r²SCAN gives tetragonal Au1 Ni1 Zr2 [P4mm, no. 99] a resistivity ρ at 300 K of 21.6 μΩ·cm.

GGA-PBEsol predicts that BaPt2Ni [R-3m] has a resistivity ρ at 300 K of 13.5 μΩ·cm.

r²SCAN gives WMoRu4Cu2 [Amm2] a resistivity ρ at 300 K of 47.0 μΩ·cm.

GGA-PBEsol gives rhombohedral Ag1 Ca1 Zn2 [R-3m, no. 166] a resistivity ρ at 300 K of 16.3 μΩ·cm.

r²SCAN predicts that orthorhombic Pd1 Se1 Te1 [Pmn2_1, no. 31] has a resistivity ρ at 300 K of 58.3 μΩ·cm.

GGA-PBEsol predicts that orthorhombic Al4 Ni1 Rh1 Ru2 [Pmm2, no. 25] (-3% uniaxial deformation along [100]) has a resistivity ρ at 300 K of 5.4 μΩ·cm.

GGA-PBEsol predicts that CoCuW2P4 [P-3m1] has a resistivity ρ at 300 K of 32.5 μΩ·cm.

r²SCAN predicts that PtPd [P63/mmc] (on the lattice of PtAu) has a resistivity ρ at 300 K of 24.2 μΩ·cm.

GGA-PBEsol predicts that RhAu2Zn3 [P4/mmm] has a resistivity ρ at 300 K of 8.5 μΩ·cm.

GGA-PBEsol predicts that rhombohedral Sb1 Te1 Y2 [R3m, no. 160] has a resistivity ρ at 300 K of 48.2 μΩ·cm.

GGA-PBEsol gives tetragonal Al1 Mg1 Sn2 Sr1 [I-4m2, no. 119] a resistivity ρ at 300 K of 33.3 μΩ·cm.

GGA-PBEsol predicts that fcc Au has a resistivity ρ at 300 K of 2.4 μΩ·cm. When Au (Fm-3m) is measured, the resistivity is 2.35 μΩ cm (fcc, 293 K).